First-principles data

At the PET-OMat-S+D3(BJ) (machine-learned potential) level, ordered LiBr0.75Cl0.25 (Pm-3m) (+2.25% shear strain between [001] and [110]) shows an elastic strain energy of 0.651 meV/atom and a tangential stress of 0.507 GPa.

According to DFT (PBE), PdPt2Ni2 (Imm2) (on the lattice of CoPt2Ni2) has an electronic density of states near the Fermi level (within about 0.2 eV) of 1.504 states/eV per atom, a DOS spin polarization near EF of -47.22 % and a largest atomic spin magnetic moment of 0.770 μB.

At the MACE-MPA-0 (machine-learned potential) level, InB4Sb5 (R3m) shows a ΔEf of 0.35 eV per atom.

At the BKS (force field) level, rutile-type O2Si (-3.6% uniaxial strain along [110]) shows an elastic strain energy of 21.60 meV/atom and a uniaxial stress σ (positive in tension) of -26.16 GPa.

At the DFT (PBE) level, FeMn2Ni9 (P4/mmm) shows a ΔEf of -0.12 eV per atom.

At the DFT (r2SCAN) level, an isolated sheet of AsGa2SbSe3Te3 (remark: doubtful) shows an ionisation energy of 5.47 eV.

According to DFT (PBE), baddeleyite-type HfO2 (+2.4% uniaxial strain along [010]) has a hole eff. mass (directional harmonic avg.) of 3.176 m_e, an elastic strain energy of 5.459 meV/atom and a uniaxial stress σ (positive in tension) of 6.298 GPa.

According to PET-OMat-S (machine-learned potential), AlGaSr (P-6m2) (remark: without LO-TO splitting) has a highest phonon wavenumber at q = 0 (without LO–TO splitting) of 285 1/cm.

According to DFT-LDA, SrCaNCl (R3m) (+1.2% biaxial strain in the (0001) plane) has a calculated lowest direct bandgap of 2.057 eV.

At the DFT (PBE) level, K2NbO6Ta (P4/mmm) (-2.4% uniaxial strain along [001]) shows an average lateral strain of 0.394 %.

At the DFT (PBE) level, Al2Sb7Sc5 (C2/m) shows a V/N of 25.5 Å³/atom.

At the DFT (PBE) level, AlMo2N6Zr3 (P3m1) (-1.5% uniaxial strain along [0001]) shows a calculated Eg of 0.00 eV.